a-InGaZnO4 surface at a coverage of 6.9 OH/nm², band of the C-C stretch of CH3 bonded to C (mixed with the wag of SiH2 bonded to N and O; the lower in wavenumber of 2 such; 2 modes per cell) at the reacting site before the step O-H* + O-SiH2(NEt2)* → (O)2SiH2* + HNEt2 (earlier: SiH2(NEt2)2 binds at O-H and loses NEt2 as HNEt2), simulation cell of 1.2 nm²
functional: r2SCAN+rVV10
remark: such values missed their lab check in r2SCAN+rVV10; one small patch, and a learned potential made the glass
harmonic frequency ω of the band's lowest-frequency mode: 929 cm⁻¹
harmonic vibrational frequency of the band's highest mode: 939 cm⁻¹
harmonic frequency ω seen with the IR field perpendicular to the surface plane: 933 cm⁻¹
IR frequency in the harmonic approximation, with the E-field along the surface: 938 cm⁻¹

gas-phase TiH3I···SiH4 adduct formed prior to ligand exchange to TiH4 and SiH3I, S = 0
functional: ωB97X-D3(BJ)
Si-I internuclear distance for the bond formed in going from reactants to products: 4.45 Å
MBO of the Si–I bond that forms in the reaction: 0.00

otherwise clean In0.25Ga0.75N(10-10), reaction NH3(g) + CH3* → NH2* + CH4(g) (exchange with a surface group; the molecule's H atom bonds to the surface group's C atom, and the rest of the molecule stays on the surface) at a surface Ga atom, a neighbouring N bears H, 1.39 nm² cell
functional: HSE06-D3(BJ)//r2SCAN+rVV10
remark: not checked against measurements; a higher saddle may lie on the way; one random arrangement of the alloy; the barrier may be largely the molecule's release from another site; the saddle covers only a later part of the step
activation energy from the adsorbed state: 1.60 eV
apparent activation energy (TS relative to the separated reactants): 0.03 eV

amorphous Ga-Zn oxide (Ga:Zn = 1:1), Zn atom (neighbours O at 1.90, 1.98 and 2.03 Å; H at 1.67 Å; nearest metal Ga at 2.98 Å; 1.67 Å from the defect) at an O vacancy holding one H (charge 0; as H on metal; the missing O was bonded to 1 Ga and 3 Zn; nearest metals Zn at 1.8 Å, Zn at 1.9 Å, Ga at 1.9 Å, Ga at 2.9 Å and Zn at 3.0 Å)
functional: DFT-r2SCAN
remark: not checked against measurements; a learned potential made the glass; it may ionize in a larger cell; the isotropic part lacks core polarization; this form is never the stable one in HSE06
Fermi contact term a_iso for ⁶⁷Zn: 9.6 MHz
smallest-magnitude principal component of the zinc-67 hyperfine interaction: 5.8 MHz
intermediate-magnitude principal value of the ⁶⁷Zn hyperfine tensor: 7.9 MHz
⁶⁷Zn hyperfine principal value (largest in magnitude): 15.2 MHz

reaction Ti(C6H6)* → Ti(cyclo[CCHCHCHCHCH])* + H* on Si/Ti-terminated Ti5Si3(0001)
functional: optB88-vdW//rev-vdW-DF2
remark: this method puts whole depositions too far uphill; the program warned about an electronic state
energy change of the surface reaction, each species adsorbed on its own: -0.66 eV

exchange reaction IrCl(CO)3(g) + Al(N(CH3)2)3(g) → Ir(N(CH3)2)(CO)3(g) + Al(N(CH3)2)2Cl(g)
functional: collision-limit rate theory on ωB97M-V//ωB97X-D3(BJ)
remark: not checked against measurements; no saddle was found, and the real rate may be far lower; the pair may be trapped as a complex
log10 rate constant (upper bound, cm3 molecule-1 s-1, 100 °C, high-P limit): -12.0
log10 rate constant (upper bound, cm3 molecule-1 s-1, 200 °C, high-P limit): -11.4
log10 rate constant (upper bound, cm3 molecule-1 s-1, 300 °C, high-P limit): -10.9
log10 rate constant (upper bound, cm3 molecule-1 s-1, 400 °C, high-P limit): -10.6

a-In–Ga–Zn–O with cation ratio In:Ga:Zn = 1:1:2, O atom (bonded to 1 Ga and 3 Zn; 2.71 Å from the defect) at an O vacancy with one H 3.4 Å away (charge -1; as H on metal; the missing O was bonded to 1 Ga and 3 Zn; the metals nearest to the vacant site are Zn at 1.5 Å, Ga at 1.6 Å, Zn at 2.8 Å, Zn at 3.3 Å and Zn at 3.4 Å)
functional: DFT-r2SCAN
remark: such values missed their lab check; a learned potential made the glass; metals trap two of the electrons, and in HSE06 such forms are almost never as stable as charge +1
electric quadrupole coupling constant C_Q of the O-17 nucleus: 2.36 MHz
quadrupole asymmetry parameter η: 0.78

bixbyite In2O3 (Ia-3), Tc on In's site, charge +3, spin 1/2, on the In site with 6 O at a mean 2.19 Å, about C2 symmetry, nucleus: O with 4 In at 2.12 to 2.24 Å, 4.2 Å from the atom with the most spin, mean of 2 alike
functional: DD-PBE0 on HSE06 geometries
isotropic ¹⁷O hyperfine constant A_iso: -3.27 MHz
anisotropic part b of the ¹⁷O hyperfine interaction (A∥ = a_iso + 2b): -1.38 MHz
nuclear quadrupole coupling constant of ¹⁷O: -1.27 MHz
Voronoi atomic spin population ρ: 0.007 electrons

monoclinic ZrO2 (P2_1/c, no. 14), Zr-site Sc adjacent to an O vacancy defect, charge +2, spin 1/2, on the O site with 3 Zr at a mean 2.09 Å, about C1 symmetry, nucleus: Zr with 6 O at 2.03 to 2.26 Å, 3.61 Å from the atom with the most spin
functional: r2SCAN on HSE06 geometries
remark: the sign means little, as η is near 1
e²qQ/h (⁹¹Zr): 45.5 MHz

a-In–Ga–Zn–O with cation ratio In:Ga:Zn = 2:1:2, O atom (bonded to 1 In, 1 Ga and 1 Zn at 1.84 to 2.17 Å), quenched, defect-free, sample ID 6
functional: LAK on r2SCAN geometries
remark: such values missed their lab check; a learned potential made the glass
electric quadrupole coupling constant C_Q of the O-17 nucleus: 4.51 MHz

a-SiO2 surface at a coverage of 4.1 F nm⁻², etch step (*O)3SiF + CF2(g) → (*O)2SiF-CF2-*O (CF2 inserting into the Si-O back bond), reacting Si (initial bonds F 1.56, O 1.61, O 1.62, O 1.64 Å, 1.62 Å bond broken), 1.45 nm² cell area
functional: transition-state theory on rev-vdW-DF2//r2SCAN+rVV10
remark: r2SCAN+rVV10 missed its lab check on barriers; one patch of a glass that a learned potential made; one site of one small amorphous model; the surface is metastable, as it has a lower form
log₁₀ of the barrier-crossing rate (s⁻¹ per free site) from the gas phase at 25 °C and 1 Torr: -5.0
log₁₀ of the barrier-crossing rate (s⁻¹ per free site) from the gas phase at 250 °C and 1 Torr: -2.5
log₁₀ of the barrier-crossing rate (s⁻¹ per free site) from the gas phase at 600 °C and 1 Torr: -1.0
base-10 logarithm of the first-order rate constant in s⁻¹ for reaction of the adsorbed reactant at 25 °C: 1.5
base-10 logarithm of the first-order rate constant in s⁻¹ for reaction of the adsorbed reactant at 250 °C: 5.5
base-10 logarithm of the first-order rate constant in s⁻¹ for reaction of the adsorbed reactant at 600 °C: 7.7

sulfur interfacial diffusion at the coincidence-lattice interface of Ir(111) against N-terminated WC-type TaN(0001), 16:13 coincidence cell, rotation angle 13.9°, TaN strained by 2.7% and 2.7%
functional: DFT-r2SCAN
remark: this method missed its lab check; an idealized interface
E(substitutional S) − E(most stable S state there): 0.00 eV
energy of the S–vacancy pair on the Ir lattice sites above the S ground-state configuration there: 0.61 eV
energy of interstitial or interstitialcy S above the most favourable S configuration there: 0.11 eV